{"formula": "BaCa2Bi2", "sg": "P-3m1", "xc": "ωB97X", "calculated band gap [eV]": 5.33}